Relaxed structures from a DFT study of Co on In's site in In3AlAs4 (P-43m)

They can include metastable forms and reference structures, such as a clean host or a free molecule. Learned potentials proposed many of the starting structures, and made any amorphous part.

A periodic cell (Al6As24CoIn17, charge +1, net moment 3 μB), relaxed in HSE06:
48
Lattice="-5.9727 -5.9727 5.9727 -5.9727 5.9727 5.9727 -5.9727 0 -11.9455" pbc="T T T"
In -8.892 0.034 -8.967
As -7.256 1.532 -7.48
Al -11.944 -5.953 -5.961
In -9.007 -2.984 -5.959
Al -11.91 0.007 -5.974
Al -5.961 0.017 -5.979
In -8.904 2.99 -5.986
As -7.419 -1.422 -4.566
As -10.49 1.448 -4.557
As -10.656 -4.436 -4.455
As -13.209 -1.5 -4.454
As -4.551 1.437 -4.527
Co -11.952 -2.99 -2.988
In -14.882 -0.04 -2.974
In -9.007 -0.044 -3.005
In -2.981 0.001 -2.987
In -11.942 2.99 -2.985
In -5.986 2.989 -2.961
As -10.684 -1.505 -1.516
As -16.467 -1.42 -1.406
As -4.546 -1.434 -1.438
As -7.434 1.397 -1.44
As -13.398 1.451 -1.417
As -10.512 4.541 -1.417
In -9.007 -3.008 -0.035
Al -11.984 0.005 0.001
Al -5.976 -0.008 -0.004
In -8.948 2.972 0.006
As -7.428 -1.444 1.401
As -10.513 1.413 1.421
As -4.533 1.434 1.438
As -7.394 4.532 1.44
As -13.392 -1.404 1.462
In -5.95 -2.984 2.961
In -14.993 0.035 2.99
In -8.957 -0.013 2.985
In -11.953 2.982 2.964
In -5.956 2.984 3.01
As -7.384 -4.535 4.531
As -4.522 -1.404 4.517
As -13.381 1.435 4.534
As -7.399 1.414 4.548
As -10.489 -1.438 4.571
In -8.909 -3.006 6.003
Al -11.943 -0.008 5.981
In -8.966 2.973 5.962
As -10.482 1.4 7.409
As -7.398 4.541 7.391

A periodic cell (Al6As24CoIn17, charge +2), relaxed in DD-RSH-CAM:
48
Lattice="-5.9727 -5.9727 5.9727 -5.9727 5.9727 5.9727 -5.9727 0 -11.9455" pbc="T T T"
In -8.862 0.043 -8.978
As -7.184 1.501 -7.509
Al -11.883 0.016 -6.002
Al -5.94 -0.016 -5.955
In -8.858 2.974 -6.013
In -9.056 -2.998 -5.932
As -7.435 -1.436 -4.559
As -10.47 1.434 -4.555
As -13.134 -1.504 -4.466
As -4.583 1.473 -4.537
As -10.748 -4.453 -4.418
Co -11.965 -2.968 -2.981
In -14.882 -0.056 -2.991
In -9 -0.055 -2.981
In -2.986 0.022 -2.991
In -11.942 2.968 -2.979
In -6.008 3.006 -2.948
As -10.764 -1.506 -1.518
As -16.454 -1.429 -1.405
As -4.538 -1.412 -1.439
As -13.42 1.434 -1.406
As -7.427 1.375 -1.425
As -10.52 4.517 -1.399
In -8.991 -2.989 -0.043
Al -12.003 0.008 0.029
Al -5.952 0.008 0
Al -0.028 -0.016 -0.004
In -8.927 2.963 0.018
As -7.414 -1.42 1.386
As -10.527 1.418 1.418
As -4.519 1.428 1.443
As -7.394 4.565 1.438
As -13.422 -1.388 1.481
In -5.929 -2.975 2.944
In -8.953 -0.012 2.982
In -15.027 0.052 3
In -11.943 2.992 2.973
In -5.964 2.99 2.998
As -7.353 -4.506 4.537
As -4.497 -1.389 4.499
As -13.392 1.43 4.528
As -7.383 1.417 4.549
As -10.499 -1.42 4.579
In -8.922 -2.992 6.004
Al -11.956 0.01 5.97
In -8.979 2.964 5.95
As -10.482 1.376 7.394
As -7.393 4.507 7.378

A periodic cell (Al6As24CoIn17, charge +2), relaxed in DD-RSH-CAM:
48
Lattice="-5.9727 -5.9727 5.9727 -5.9727 5.9727 5.9727 -5.9727 0 -11.9455" pbc="T T T"
In -8.904 0.035 -8.994
As -7.314 1.48 -7.438
In -9.011 -3.005 -5.969
Al -11.907 0.01 -5.994
Al -5.956 0.004 -5.972
In -8.905 2.979 -5.976
As -7.416 -1.432 -4.565
As -10.616 -4.487 -4.496
As -13.244 -1.48 -4.52
As -10.498 1.431 -4.542
As -4.559 1.452 -4.534
Co -11.946 -2.978 -2.982
In -5.979 -2.988 -2.991
In -14.913 -0.046 -2.989
In -8.974 -0.047 -2.983
In -2.987 0.008 -2.988
In -11.941 2.981 -2.986
In -5.992 2.981 -2.959
As -10.645 -1.481 -1.449
As -16.476 -1.425 -1.402
As -4.541 -1.424 -1.437
As -13.381 1.431 -1.426
As -7.428 1.397 -1.418
As -10.52 4.539 -1.416
In -8.975 -2.985 -0.014
Al -11.975 0.008 0.025
Al -5.958 -0.003 -0.006
Al -0.016 0.003 0.007
In -8.95 2.976 0.018
As -7.403 -1.421 1.411
As -10.52 1.424 1.431
As -4.536 1.435 1.421
As -7.396 4.552 1.439
As -13.401 -1.402 1.466
In -5.944 -2.994 2.955
In -14.986 0.039 3.015
In -8.953 -0.009 2.983
In -5.956 2.988 2.989
As -7.38 -4.522 4.535
As -4.513 -1.405 4.514
As -13.379 1.437 4.549
As -7.386 1.421 4.538
As -10.512 -1.415 4.558
In -8.958 2.971 5.948
In -8.944 -2.985 5.978
Al -11.957 0.001 5.977
As -10.484 1.395 7.388
As -7.397 4.531 7.392

A periodic cell (Al6As24CoIn17, charge +1, net moment 1 μB), relaxed in DD-RSH-CAM with forces of up to 0.15 eV/Å left:
48
Lattice="-5.9727 -5.9727 5.9727 -5.9727 5.9727 5.9727 -5.9727 0 -11.9455" pbc="T T T"
In -8.896 0.041 -8.988
As -10.476 -1.399 -7.413
As -7.316 1.506 -7.418
In -8.981 -3.014 -5.97
Al -11.919 -0.005 -5.972
Al -5.947 0.022 -5.968
In -8.938 2.975 -5.967
As -7.412 -1.422 -4.566
As -13.35 4.554 -4.562
As -10.624 -4.46 -4.503
As -13.286 -1.49 -4.52
As -10.515 1.43 -4.53
As -4.544 1.442 -4.522
Co -11.949 -2.994 -2.995
In -5.978 -2.983 -2.988
In -14.879 -0.051 -2.995
In -9.003 -0.066 -2.989
In -2.976 0 -2.987
In -11.948 2.997 -2.975
In -5.999 2.98 -2.97
As -10.659 -1.498 -1.451
As -16.468 -1.428 -1.42
As -4.539 -1.429 -1.427
As -13.383 1.432 -1.428
As -7.439 1.387 -1.434
As -10.514 4.557 -1.427
In -8.982 -2.978 -0.012
Al -17.89 0.02 -0.011
Al -11.976 0 0.012
Al -5.975 -0.009 -0.003
In -8.955 2.977 0.003
As -7.412 -1.423 1.422
As -10.529 1.423 1.427
As -4.54 1.428 1.418
As -7.393 4.541 1.43
As -13.399 -1.409 1.463
In -5.943 -2.976 2.96
In -8.963 0.002 2.99
In -14.982 0.055 2.977
In -5.958 2.982 2.989
As -7.371 -4.537 4.526
As -13.381 1.438 4.547
As -10.511 -1.436 4.559
As -7.389 1.418 4.552
In -8.923 -3.004 5.973
Al -11.944 0.002 5.978
In -8.955 2.977 5.974
As -10.485 1.403 7.41

A periodic cell (Al6As24CoIn17, net moment 2 μB), relaxed in DD-RSH-CAM:
48
Lattice="-5.9727 -5.9727 5.9727 -5.9727 5.9727 5.9727 -5.9727 0 -11.9455" pbc="T T T"
In -8.897 0.027 -8.93
As -7.29 1.485 -7.446
Al -11.93 0.012 -5.979
Al -5.992 0.002 -5.972
In -8.903 2.955 -5.997
In -9.01 -3.019 -5.949
As -7.431 -1.427 -4.551
As -10.5 1.444 -4.553
As -10.621 -4.486 -4.491
As -13.255 -1.454 -4.501
As -4.554 1.425 -4.536
Co -11.946 -2.986 -2.988
In -6.002 -2.988 -2.988
In -14.881 -0.035 -3.003
In -9.01 -0.035 -2.977
In -2.981 0.003 -2.986
In -11.942 2.988 -2.985
In -5.976 2.989 -2.972
As -10.631 -1.456 -1.467
As -16.455 -1.425 -1.419
As -4.551 -1.429 -1.435
As -13.391 1.444 -1.423
As -7.419 1.412 -1.435
As -10.515 4.551 -1.42
In -9.014 -2.989 -0.036
Al -17.891 0.004 0.005
Al -11.965 0.011 0.006
Al -5.974 -0.001 -0.001
In -8.957 2.979 0.003
As -13.384 -1.419 1.445
As -7.422 -1.437 1.406
As -1.424 -1.424 1.422
As -10.524 1.432 1.437
As -4.52 1.42 1.428
As -7.389 4.537 1.435
In -5.961 -2.982 2.973
In -14.988 0.025 2.954
In -8.958 -0.004 2.986
In -5.934 2.986 2.989
As -7.383 -4.545 4.54
As -4.531 -1.417 4.53
As -13.394 1.419 4.544
As -7.389 1.434 4.532
As -10.495 -1.435 4.568
In -8.9 -2.985 6.008
Al -11.943 0 5.977
In -8.958 2.981 5.965
As -10.497 1.416 7.406

A periodic cell (Al6As24CoIn17, charge -1, net moment 3 μB), relaxed in DD-RSH-CAM:
48
Lattice="-5.9727 -5.9727 5.9727 -5.9727 5.9727 5.9727 -5.9727 0 -11.9455" pbc="T T T"
As -7.398 -1.422 -10.519
In -8.917 0.025 -8.92
As -7.311 1.488 -7.466
As -10.506 -1.421 -7.398
Al -11.912 -5.956 -5.954
Al -6.004 0.017 -5.988
In -8.918 2.946 -6.003
In -8.996 -3.026 -5.945
Al -11.958 -0.016 -5.949
As -10.603 -4.482 -4.479
As -13.283 -1.488 -4.487
As -7.42 -1.428 -4.549
As -10.506 1.432 -4.548
As -4.544 1.429 -4.549
Co -11.943 -2.98 -2.985
In -5.99 -2.984 -2.992
In -14.884 -0.039 -3.014
In -9.002 -0.039 -2.959
In -2.984 0.006 -2.987
In -11.942 2.986 -2.986
As -10.604 -1.486 -1.484
As -16.467 -1.425 -1.421
As -4.548 -1.428 -1.428
As -13.38 1.432 -1.425
As -7.407 1.418 -1.438
As -10.517 4.553 -1.425
In -8.998 -2.955 -0.037
Al -11.93 -0.016 -0.022
Al -5.97 0.011 0.01
In -8.959 2.984 -0.005
As -13.381 -1.423 1.425
As -7.405 -1.437 1.421
As -10.521 1.429 1.429
As -4.52 1.428 1.433
As -7.394 4.542 1.429
In -14.97 0.025 2.946
In -11.95 -2.983 2.981
In -5.962 -2.983 2.991
In -8.957 -0.002 2.986
In -5.949 2.99 2.993
As -7.396 -4.544 4.55
As -13.394 1.427 4.54
As -7.392 1.428 4.543
As -10.51 -1.435 4.554
In -8.916 -2.955 6.007
Al -11.946 0.011 5.966
In -8.955 2.984 5.975
As -10.505 1.418 7.411

A periodic cell (Al6As24CoIn17, charge +4), relaxed in DD-RSH-CAM with forces of up to 0.10 eV/Å left:
48
Lattice="-5.9727 -5.9727 5.9727 -5.9727 5.9727 5.9727 -5.9727 0 -11.9455" pbc="T T T"
As -6.702 1.214 -8.008
In -8.665 -2.681 -6.206
Al -5.728 -0.001 -5.986
In -9.276 3.301 -5.73
As -13.264 -1.488 -4.532
As -7.304 -1.277 -4.542
As -10.501 1.383 -4.53
As -11.173 -4.749 -3.963
Co -11.94 -2.723 -2.991
In -2.988 0.006 -2.985
In -11.949 2.945 -2.977
In -6.011 2.945 -2.952
In -8.985 -0.04 -2.937
As -10.632 -1.491 -1.433
As -4.536 -1.403 -1.427
As -13.405 1.38 -1.428
As -7.397 1.358 -1.394
As -10.435 4.428 -1.414
In -8.917 -2.963 0
Al -11.931 0.026 0.012
Al -5.933 -0.011 0.027
Al -0.247 -0.006 0.022
In -8.873 2.905 0.069
As -10.477 -4.465 1.441
As -13.354 -1.395 1.448
As -7.369 -1.421 1.432
As -10.516 1.418 1.437
As -4.555 1.481 1.443
As -7.409 4.573 1.429
In -2.988 0.019 2.917
In -5.931 -3.029 2.962
In -8.958 -0.042 2.983
In -11.905 3.013 2.952
In -6.014 3.003 3.013
In -14.92 0.018 3.058
As -7.444 -4.466 4.541
As -10.554 -1.415 4.538
As -4.569 -1.383 4.532
As -7.406 1.416 4.532
As -13.357 1.483 4.529
In -9.039 2.909 5.905
In -9.006 -2.954 5.969
Al -11.981 -0.007 5.95
Al -5.995 0.034 5.966
As -10.523 1.365 7.368
As -7.487 4.417 7.395
In -8.94 -0.04 8.911
As -10.629 -1.277 10.511

A periodic cell (Al6As24CoIn17, charge +4), relaxed in DD-RSH-CAM with forces of up to 0.13 eV/Å left:
48
Lattice="-5.9727 -5.9727 5.9727 -5.9727 5.9727 5.9727 -5.9727 0 -11.9455" pbc="T T T"
As -6.795 1.098 -7.998
In -8.685 -2.666 -6.203
Al -5.743 -0.036 -6.006
In -9.258 3.307 -5.751
As -10.491 1.38 -4.576
As -13.347 -1.394 -4.538
As -7.299 -1.288 -4.534
As -11.095 -4.914 -3.889
In -5.947 -2.96 -2.991
Co -11.943 -2.654 -2.99
In -8.943 0.021 -2.961
In -2.979 0.008 -2.976
In -11.962 2.891 -2.998
In -5.957 2.93 -2.982
As -10.529 -1.398 -1.419
As -4.539 -1.392 -1.428
As -13.427 1.387 -1.409
As -7.364 1.391 -1.411
As -10.45 4.381 -1.437
In -8.939 -2.934 0
Al -5.939 -0.005 0.034
Al -11.918 0.05 -0.006
Al -0.225 -0.038 0.057
In -8.839 2.905 0.074
As -10.455 -4.5 1.417
As -13.309 -1.416 1.419
As -7.373 -1.418 1.446
As -10.522 1.45 1.439
As -4.561 1.501 1.418
As -7.402 4.576 1.439
In -3.07 -0.03 2.882
In -5.977 -3.036 2.983
In -8.96 -0.021 2.972
In -5.998 3.015 3.005
In -14.813 -0.053 3.099
As -10.557 -1.412 4.523
As -4.608 -1.392 4.549
As -7.415 1.44 4.506
As -7.446 -4.495 4.579
As -13.354 1.49 4.566
In -9.059 2.897 5.896
In -8.976 -2.917 5.978
Al -11.971 -0.008 5.959
Al -6.038 0.049 5.961
As -10.564 1.408 7.378
As -7.496 4.385 7.404
In -8.987 0.021 8.902
As -10.624 -1.268 10.506

A periodic cell (Al6As24CoIn17, charge -2, net moment 2 μB), relaxed in DD-RSH-CAM:
48
Lattice="-5.9727 -5.9727 5.9727 -5.9727 5.9727 5.9727 -5.9727 0 -11.9455" pbc="T T T"
In -8.888 0.045 -8.882
As -7.251 1.54 -7.514
As -10.513 -1.411 -7.392
Al -6.051 0.031 -6.002
In -8.89 2.909 -6.025
In -9.014 -3.041 -5.945
Al -11.99 -0.033 -5.922
As -4.553 1.425 -4.558
As -10.615 -4.51 -4.509
As -7.448 -1.42 -4.542
As -10.508 1.43 -4.549
As -13.217 -1.537 -4.426
Co -11.828 -3.02 -3.013
In -6.016 -2.97 -2.981
In -14.853 -0.06 -3.047
In -2.99 0.018 -2.987
In -11.946 2.981 -2.992
In -9.04 -0.05 -2.926
As -10.666 -1.493 -1.491
As -16.442 -1.445 -1.443
As -4.554 -1.423 -1.422
As -13.383 1.431 -1.427
As -7.411 1.422 -1.437
As -10.531 4.56 -1.423
In -9.034 -2.919 -0.05
Al -17.864 -0.009 -0.007
Al -11.921 -0.007 -0.014
Al -5.971 0.022 0.018
In -8.969 2.992 -0.007
As -13.381 -1.429 1.421
As -7.409 -1.434 1.423
As -1.429 -1.415 1.425
As -4.495 1.42 1.426
As -10.528 1.45 1.45
As -7.397 4.543 1.434
In -14.985 0.021 2.924
In -11.948 -2.981 2.979
In -5.964 -2.979 3.001
In -8.963 0.005 2.992
In -5.933 2.978 2.98
As -13.422 1.432 4.546
As -7.391 1.433 4.542
As -7.4 -4.545 4.557
As -10.512 -1.434 4.562
In -8.88 -2.919 6.039
Al -11.957 0.021 5.963
In -8.958 2.985 5.981
As -10.514 1.42 7.414

A periodic cell (Al6As24CoIn17, charge -2, net moment 2 μB), relaxed in DD-RSH-CAM:
48
Lattice="-5.9727 -5.9727 5.9727 -5.9727 5.9727 5.9727 -5.9727 0 -11.9455" pbc="T T T"
As -7.392 -1.422 -10.519
In -8.911 0.033 -8.925
As -7.298 1.487 -7.463
As -10.492 -1.418 -7.395
Al -11.918 -5.957 -5.965
Al -5.998 0.018 -5.979
In -8.915 2.921 -6.003
In -8.993 -3.054 -5.948
As -7.425 -1.434 -4.556
As -10.621 -4.479 -4.48
As -13.282 -1.479 -4.493
As -10.51 1.421 -4.548
As -4.537 1.419 -4.539
Co -11.939 -2.974 -2.985
In -6.004 -2.983 -2.993
In -8.987 -0.025 -2.952
In -2.984 -0.026 -2.979
In -11.937 2.973 -2.983
As -10.596 -1.481 -1.481
As -16.459 -1.432 -1.413
As -4.568 -1.427 -1.423
As -13.377 1.416 -1.429
As -7.4 1.435 -1.43
As -10.514 4.561 -1.429
In -9.004 -2.957 -0.033
Al -11.924 -0.01 -0.014
Al -5.971 0.008 0.017
In -8.973 2.994 -0.002
As -13.394 -1.416 1.418
As -7.4 -1.441 1.419
As -10.519 1.425 1.441
As -4.513 1.429 1.43
As -7.39 4.536 1.432
In -14.967 0.051 2.946
In -11.953 -2.972 2.965
In -5.956 -2.968 3
In -8.96 -0.031 2.99
In -5.939 2.996 2.994
As -7.398 -4.548 4.541
As -7.399 1.429 4.53
As -10.526 -1.438 4.559
As -13.393 1.428 4.553
In -8.912 -2.946 6.003
Al -11.949 -0.001 5.974
Al -5.991 -0.011 5.979
In -8.949 3.008 5.966
As -10.511 1.434 7.399
In -8.928 -0.035 8.922

A periodic cell (Al6As24CoIn17, charge -4), relaxed in DD-RSH-CAM:
48
Lattice="-5.9727 -5.9727 5.9727 -5.9727 5.9727 5.9727 -5.9727 0 -11.9455" pbc="T T T"
In -8.893 0.015 -8.9
As -7.237 1.529 -7.551
As -10.5 -1.427 -7.384
As -10.494 4.514 -7.397
Al -6.048 0.04 -6.011
In -8.875 2.878 -6.047
In -9.038 -3.106 -5.928
As -7.48 -1.425 -4.563
As -10.524 1.424 -4.584
As -4.545 1.372 -4.555
As -10.728 -4.482 -4.502
As -13.367 4.518 -4.54
As -13.19 -1.546 -4.415
Co -11.839 -2.98 -2.974
In -6.054 -2.974 -3.005
In -2.961 -0.049 -2.987
In -11.91 2.949 -2.958
In -9.057 -0.025 -2.929
As -10.666 -1.491 -1.475
As -13.413 1.405 -1.451
As -4.596 -1.412 -1.44
As -7.401 1.428 -1.449
As -10.516 4.594 -1.442
In -9.062 -2.977 -0.071
Al -11.95 0.007 -0.018
Al -5.981 0.014 0.031
In -9.001 2.967 -0.042
As -7.441 -1.452 1.399
As -13.41 -1.423 1.415
As -10.554 1.439 1.445
As -4.506 1.414 1.43
As -7.389 4.499 1.403
In -11.943 -2.991 2.933
In -15.004 0.106 2.879
In -5.957 -2.936 2.98
In -8.983 -0.039 2.981
In -5.954 2.98 2.998
As -7.417 -4.526 4.534
As -13.412 1.416 4.545
As -7.42 1.401 4.534
As -10.534 -1.454 4.565
In -8.964 3.031 5.941
Al -5.973 5.947 5.944
Al -6.027 -0.06 5.994
Al -11.946 -0.021 5.973
In -8.898 -2.885 6.059
As -10.516 1.428 7.388
In -8.927 -0.101 8.868

A periodic cell (Al6As24CoIn17, charge -4, net moment 2 μB), relaxed in DD-RSH-CAM:
48
Lattice="-5.9727 -5.9727 5.9727 -5.9727 5.9727 5.9727 -5.9727 0 -11.9455" pbc="T T T"
In -8.927 0.018 -8.932
As -7.311 1.474 -7.467
As -10.499 -1.436 -7.391
As -10.505 4.541 -7.386
Al -5.998 0.02 -5.981
In -8.919 2.919 -6.018
In -8.999 -3.072 -5.94
As -7.441 -1.424 -4.568
As -10.518 1.413 -4.562
As -10.642 -4.49 -4.494
As -13.263 -1.511 -4.495
As -4.535 1.408 -4.544
Co -11.955 -3.008 -2.984
In -6.023 -2.982 -3.015
In -2.986 -0.058 -2.981
In -11.948 2.952 -2.99
In -9.017 -0.042 -2.946
As -10.634 -1.509 -1.492
As -4.597 -1.436 -1.427
As -13.4 1.399 -1.445
As -7.41 1.436 -1.446
As -10.529 4.555 -1.44
In -9.015 -2.969 -0.057
Al -11.951 -0.025 -0.029
Al -5.988 0.007 0.009
In -8.988 2.985 -0.012
As -13.402 -1.429 1.412
As -7.427 -1.435 1.398
As -10.549 1.417 1.423
As -4.537 1.421 1.429
As -7.391 4.527 1.409
In -14.979 0.046 2.93
In -11.947 -2.973 2.962
In -5.973 -2.949 2.979
In -8.973 -0.019 2.975
In -5.954 2.999 2.995
As -7.416 -4.542 4.526
As -13.397 1.416 4.537
As -7.397 1.412 4.528
As -10.525 -1.432 4.562
In -8.959 3.003 5.943
Al -5.978 -5.961 5.961
In -8.925 -2.95 6.01
Al -11.945 -0.002 5.972
Al -5.995 -0.038 5.975
As -10.519 1.438 7.395
As -7.404 4.541 7.39
In -8.94 -0.069 8.888

A periodic cell (Al6As24CoIn17, charge -3, net moment 1 μB), relaxed in DD-RSH-CAM:
48
Lattice="-5.9727 -5.9727 5.9727 -5.9727 5.9727 5.9727 -5.9727 0 -11.9455" pbc="T T T"
As -7.399 -1.412 -10.511
In -8.891 0.053 -8.88
As -7.239 1.549 -7.521
As -10.505 -1.408 -7.379
Al -6.044 0.04 -6.002
In -8.888 2.884 -6.022
In -9.014 -3.071 -5.944
As -7.455 -1.422 -4.554
As -10.518 1.423 -4.551
As -4.544 1.411 -4.56
As -10.646 -4.497 -4.504
As -13.214 -1.541 -4.416
Co -11.812 -2.999 -2.994
In -6.024 -2.963 -2.991
In -2.982 -0.014 -2.985
In -11.938 2.971 -2.982
In -9.027 -0.034 -2.924
As -10.65 -1.484 -1.484
As -16.443 -1.448 -1.431
As -4.561 -1.422 -1.42
As -13.383 1.421 -1.431
As -7.401 1.435 -1.438
As -10.526 4.574 -1.431
In -9.032 -2.925 -0.05
Al -17.879 -0.012 -0.015
Al -11.915 0.003 -0.008
Al -5.968 0.015 0.02
In -8.978 2.998 -0.016
As -13.387 -1.424 1.415
As -7.399 -1.44 1.418
As -4.494 1.419 1.425
As -7.39 4.532 1.43
As -10.524 1.449 1.455
In -14.984 0.05 2.912
In -11.944 -2.975 2.957
In -5.957 -2.96 3.011
In -8.967 -0.034 2.99
In -5.931 2.984 2.992
As -13.418 1.43 4.546
As -7.405 1.421 4.534
As -7.406 -4.543 4.554
As -10.527 -1.441 4.569
In -8.884 -2.901 6.043
Al -11.956 0.005 5.969
Al -6.031 -0.037 6.017
In -8.951 3.005 5.979
As -10.519 1.428 7.41
In -8.898 -0.064 8.889

A periodic cell (Al6As24CoIn17, charge -3, net moment 1 μB), relaxed in DD-RSH-CAM:
48
Lattice="-5.9727 -5.9727 5.9727 -5.9727 5.9727 5.9727 -5.9727 0 -11.9455" pbc="T T T"
In -8.915 0.024 -8.922
As -7.309 1.487 -7.463
As -10.503 -1.423 -7.393
Al -11.916 -5.95 -5.96
Al -5.999 0.022 -5.982
In -8.914 2.946 -6.01
In -8.994 -3.033 -5.946
Al -11.952 -0.024 -5.948
As -7.421 -1.425 -4.556
As -10.604 -4.481 -4.479
As -13.263 -1.504 -4.492
As -10.498 1.422 -4.547
As -4.538 1.432 -4.548
Co -11.94 -2.998 -2.986
In -6 -2.978 -2.993
In -14.883 -0.057 -3.031
In -2.988 -0.005 -2.981
In -11.94 2.979 -2.992
In -9.003 -0.055 -2.944
As -10.62 -1.504 -1.483
As -16.467 -1.423 -1.415
As -4.566 -1.425 -1.421
As -13.38 1.419 -1.432
As -7.406 1.432 -1.44
As -10.521 4.556 -1.423
In -8.99 -2.954 -0.043
Al -11.934 -0.025 -0.025
Al -5.979 0.02 0.01
In -8.964 2.991 0.002
As -13.381 -1.426 1.421
As -7.411 -1.422 1.42
As -1.425 -1.419 1.42
As -10.535 1.431 1.428
As -4.525 1.425 1.436
As -7.389 4.545 1.429
In -14.967 0.022 2.945
In -11.937 -2.969 2.986
In -5.965 -2.971 2.986
In -8.959 0.019 2.987
In -5.947 2.993 2.996
As -7.398 -4.541 4.548
As -13.39 1.422 4.542
As -7.381 1.43 4.548
As -10.505 -1.419 4.562
In -8.918 -2.958 6.012
Al -11.942 0.015 5.973
In -8.957 2.99 5.964
As -10.506 1.429 7.41

A periodic cell (Al6As24CoIn17, charge +3, net moment 1 μB), relaxed in DD-RSH-CAM:
48
Lattice="-5.9727 -5.9727 5.9727 -5.9727 5.9727 5.9727 -5.9727 0 -11.9455" pbc="T T T"
In -8.905 0.035 -9.003
As -10.473 -1.388 -7.422
As -7.31 1.479 -7.431
In -8.99 -3.025 -5.978
Al -11.912 -0.004 -5.977
Al -5.947 0.001 -5.974
In -8.915 2.96 -5.974
As -7.402 -1.43 -4.568
As -10.613 -4.489 -4.51
As -13.242 -1.495 -4.515
As -10.501 1.426 -4.539
As -4.553 1.457 -4.538
Co -11.942 -3.001 -2.985
In -14.908 -0.055 -2.987
In -8.97 -0.054 -2.991
In -2.984 0.002 -2.989
In -11.936 2.978 -2.991
In -5.998 2.978 -2.974
As -10.637 -1.495 -1.461
As -16.483 -1.424 -1.405
As -4.538 -1.42 -1.434
As -13.37 1.426 -1.438
As -7.414 1.39 -1.423
As -10.518 4.539 -1.418
In -8.963 -2.983 -0.014
Al -11.959 -0.004 -0.002
Al -5.952 -0.003 -0.001
Al -0.018 0.003 0.002
In -8.941 2.968 0.001
As -13.404 -1.381 1.447
As -7.388 -1.42 1.416
As -10.51 1.417 1.413
As -4.536 1.445 1.42
As -7.395 4.555 1.432
In -5.93 -2.999 2.962
In -14.976 0.039 3.019
In -8.95 -0.016 2.98
In -11.93 2.967 2.977
In -5.971 2.97 2.988
As -7.379 -4.516 4.533
As -10.521 -1.413 4.548
As -13.37 1.444 4.546
As -7.389 1.412 4.55
In -8.948 -2.981 5.972
Al -11.957 0.001 5.97
In -8.959 2.964 5.957
As -10.487 1.389 7.386
As -7.391 4.532 7.386

A periodic cell (Al6As24CoIn17, net moment 4 μB), relaxed in DD-RSH-CAM:
48
Lattice="-5.9727 -5.9727 5.9727 -5.9727 5.9727 5.9727 -5.9727 0 -11.9455" pbc="T T T"
In -8.917 0.022 -8.937
As -7.306 1.485 -7.455
As -10.51 -1.42 -7.404
Al -11.931 -5.959 -5.957
In -8.994 -3.007 -5.952
Al -11.944 0.002 -5.967
Al -5.981 0.012 -5.984
In -8.919 2.967 -5.995
As -7.412 -1.425 -4.557
As -10.503 1.435 -4.551
As -10.609 -4.483 -4.485
As -13.281 -1.469 -4.501
As -4.544 1.429 -4.544
Co -11.946 -2.975 -2.985
In -5.984 -2.987 -2.994
In -14.892 -0.034 -2.991
In -8.994 -0.035 -2.986
In -2.983 0.002 -2.987
In -11.942 2.988 -2.986
In -5.975 2.988 -2.983
As -10.607 -1.467 -1.469
As -16.474 -1.422 -1.414
As -4.549 -1.428 -1.431
As -13.383 1.437 -1.422
As -7.413 1.411 -1.439
As -10.512 4.549 -1.426
In -8.992 -2.984 -0.032
Al -11.946 0.003 -0.003
Al -5.975 -0.001 0.002
In -8.952 2.981 -0.003
As -13.378 -1.421 1.434
As -7.412 -1.438 1.416
As -1.429 -1.425 1.427
As -10.516 1.43 1.43
As -4.533 1.425 1.433
As -7.392 4.539 1.432
In -5.962 -2.986 2.983
In -14.971 0.023 2.961
In -8.957 -0.005 2.986
In -5.953 2.986 2.996
As -7.394 -4.543 4.546
As -13.382 1.425 4.539
As -7.397 1.428 4.542
As -10.504 -1.434 4.558
In -8.923 -2.983 6.001
Al -11.943 -0.001 5.974
In -8.963 2.98 5.972
As -10.501 1.412 7.409

A periodic cell (Al6As24CoIn17, charge +2, net moment 2 μB), relaxed in DD-RSH-CAM with forces of up to 0.13 eV/Å left:
48
Lattice="-5.9727 -5.9727 5.9727 -5.9727 5.9727 5.9727 -5.9727 0 -11.9455" pbc="T T T"
In -8.901 0.037 -8.992
As -10.474 -1.385 -7.404
As -7.319 1.5 -7.415
In -8.979 -3.03 -5.969
Al -11.926 -0.008 -5.963
Al -5.943 0.018 -5.969
In -8.94 2.954 -5.965
As -7.407 -1.419 -4.569
As -13.348 4.554 -4.562
As -10.622 -4.463 -4.506
As -13.301 -1.478 -4.518
As -10.522 1.432 -4.529
As -4.539 1.447 -4.527
Co -11.95 -2.998 -2.996
In -8.996 -0.06 -2.994
In -14.89 -0.045 -2.988
In -2.974 -0.003 -2.986
In -11.947 2.992 -2.972
In -6 2.972 -2.978
As -10.644 -1.489 -1.457
As -16.473 -1.429 -1.415
As -4.538 -1.421 -1.426
As -13.378 1.434 -1.428
As -7.428 1.389 -1.431
As -10.513 4.56 -1.423
In -8.978 -2.972 -0.011
Al -17.893 0.015 -0.005
Al -11.965 -0.004 0
Al -5.968 -0.007 0.002
In -8.954 2.969 -0.005
As -13.4 -1.397 1.448
As -7.403 -1.416 1.429
As -10.525 1.423 1.42
As -4.54 1.436 1.419
As -7.393 4.546 1.426
In -5.944 -2.982 2.968
In -14.977 0.049 2.979
In -8.966 -0.003 2.992
In -11.941 2.979 2.989
In -5.967 2.97 2.986
As -7.373 -4.533 4.531
As -13.384 1.446 4.546
As -10.523 -1.433 4.555
As -7.394 1.416 4.556
In -8.928 -3 5.97
Al -11.951 0.005 5.972
In -8.955 2.973 5.977
As -10.494 1.407 7.407
